Computed values

- chalcopyrite CdP2Sn, substitutional Mo impurity at the Sn site (MoSn), substituted fraction x = 1/8: DFT-LDA (remark: doubtful: it includes the strain energy of another functional's geometry) substitution energy E_sub 1.46 eV
- CaPtIn5 in P4/mmm, Ag substituting for In (11-fold site), 1 in 20: rev-vdW-DF2 (remark: doubtful: it includes the strain energy of another functional's geometry) substitution energy E_sub 0.21 eV
- Mg3Zn5S5Te3 in P3m1, Sb substituting for Zn (site 5 of 5), 1 in 15: DFT (PBEsol) substitution energy E_sub 2.25 eV
- ZnO in F-43m, Co substituting for Zn, 1 in 16: HSE06 hybrid DFT (remark: doubtful: it includes the strain energy of another functional's geometry) substitution energy E_sub -0.10 eV
- strontium copper oxide (Sr2CuO3) in Immm, substitutional Pd impurity at the Cu site (PdCu), substituted fraction x = 1/5: r2SCAN meta-GGA substitution energy E_sub -0.02 eV
- BaK2MgO8P2 in P-3m1, substitutional Sn impurity at the P site (SnP), substituted fraction x = 1/6: SevenNet-0+D3(BJ) (machine-learned potential) substitution energy E_sub 6.75 eV
- Pd-Au compound PdAu7 in Fm-3m, substitutional Cd impurity at the Pd site (CdPd), substituted fraction x = 1/4: r2SCAN meta-GGA substitution energy E_sub -0.15 eV
- Nb-Al compound Nb4Al3 in Cmmm, substitutional Sn impurity at the Al site (SnAl), substituted fraction x = 1/12: DFT (PBEsol) substitution energy E_sub 0.86 eV
- potassium sodium copper phosphide (KNa2Cu3P2) in R-3m, substitutional Ag impurity at the Cu site (AgCu), substituted fraction x = 1/12: r2SCAN+rVV10 substitution energy E_sub 0.24 eV
- AsInS4 in I-4, substitutional Cd impurity at the In site (CdIn), substituted fraction x = 1/5: SevenNet-l3i5 (machine-learned potential) substitution energy E_sub 0.84 eV
- rhombohedral Bi2Se3, substitutional Be impurity at the Bi site (BeBi), substituted fraction x = 1/14: rVV10 substitution energy E_sub 0.79 eV
- OsCl4 in Cmmm, Sb substituting for Os, 1 in 6: HSE06+D3(BJ) (remark: doubtful: it includes the strain energy of another functional's geometry) substitution energy E_sub -0.85 eV
- Y12Ni6Sn in Im-3, Pd substituting for Ni, 1 in 12: DFT (PBEsol) substitution energy E_sub -0.77 eV
- yttrium copper oxide (YCu6O8) in Fm-3m, substitutional N impurity at the O site (NO), substituted fraction x = 1/32: r2SCAN+D3(BJ) (remark: doubtful: it includes the strain energy of another functional's geometry) substitution energy E_sub 3.52 eV
- HfMoGe in P31m, Sc substituting for Hf, 1 in 9: r2SCAN+SOC (remark: doubtful: it includes the strain energy of another functional's geometry) substitution energy E_sub 0.18 eV
- Ba2Br2Cu3O4 in Fmmm, substitutional Ga impurity at the Cu site (GaCu) (site 1 of 2), substituted fraction x = 1/9: DFT (PBEsol) substitution energy E_sub -2.44 eV